DFT (r2SCAN) predicts that an arsenic substitutional on nitrogen (AsN) in beta-trisilicon tetranitride (N site with Si coordination number 3 and average bond distance 1.73 Å, supercell moment 1 μB for charge +1, 0 μB for charge 0, metastable atomic arrangement for charge 0) (remark: one charge is never the lowest (negative U)) has a generalized coordinate change ΔQ, charge states +1/0 of 1.04 amu^½ Å and a maximum displacement of any atom between the q = +1 and q = 0 geometries of 0.14 Å.
DD-r2SCAN gives a gold substitutional on silicon (AuSi) in α-quartz silicon dioxide (M_tot = 1 μ_B at q = 0, M_tot = 0 μ_B at q = -1) a generalized coordinate change ΔQ, charge states 0/-1 of 3.42 amu^½ Å and a maximum displacement of any atom between the q = 0 and q = -1 geometries of 0.35 Å.
DFT (r2SCAN) gives the chlorine-vacancy pair (Clᵢ–V_Si) in elemental silicon (M_tot = 1 μ_B at q = +2, M_tot = 0 μ_B at q = +1) (remark: may be a broken-symmetry spin state; one charge would lose its carrier to a band) a generalized coordinate change ΔQ, charge states +2/+1 of 1.17 amu^½ Å and a maximum displacement of any atom between the q = +2 and q = +1 geometries of 0.15 Å.
DD-r2SCAN predicts that the vacancy-zirconium pair (VO–ZrHf) in monoclinic hafnium dioxide (O site with Hf coordination number 4 and average bond distance 2.20 Å, supercell moment 1 μB for charge +1, 0 μB for charge 0, metastable atomic arrangement for charge +1) has a generalized coordinate change ΔQ, charge states +1/0 of 2.76 amu^½ Å and a maximum displacement of any atom between the q = +1 and q = 0 geometries of 0.10 Å.
hybrid DFT (HSE06) predicts that interstitial H near the interface of Al2O3 on As-terminated In0.5Ga0.5As(001) (0.3 Å into the amorphous Al2O3 from interface 2, the lower As-terminated (001) face of In0.5Ga0.5As against Al2O3, bonded to 1 O at charge +1, bonded to 2 Al at charge -1) (remark: one site in one model; a metastable level; includes a wider rearrangement of the stack; the H stays a proton, with its electrons on the stack's own atoms; its depth differs with its charge; this method missed its lab check; includes rebonding) has an offset ΔQ of the potential energy minima in the configuration coordinate diagram, 0/-1 of 14.6 amu^½ Å.
hybrid DFT (HSE06) predicts that silver at an interstitial site (Agᵢ) in 4H-carborundum (total magnetic moment 1 μB for q = +2 and 0 μB for q = +1, metastable configuration at q = +1) has a generalized coordinate change ΔQ, charge states +2/+1 of 0.71 amu^½ Å and a maximum displacement of any atom between the q = +2 and q = +1 geometries of 0.06 Å.
hybrid DFT (HSE06) gives the indium vacancy (VIn) in indium gallium zinc oxide (#10) (cation-ordered structure, In site coordinated by 6 O, average distance 2.19 Å, total magnetic moment 2 μB for q = -1 and 1 μB for q = -2) (remark: one charge is never the lowest (negative U)) a generalized coordinate change ΔQ, charge states -1/-2 of 2.94 amu^½ Å and a maximum displacement of any atom between the q = -1 and q = -2 geometries of 0.19 Å.
HISS gives carbon at an interstitial site (Cᵢ) in monoclinic gallia (M_tot = 0 μ_B at q = +4, M_tot = 1 μ_B at q = +3) (remark: one charge is never the lowest (negative U)) a generalized coordinate change ΔQ, charge states +4/+3 of 3.07 amu^½ Å and a maximum displacement of any atom between the q = +4 and q = +3 geometries of 0.22 Å.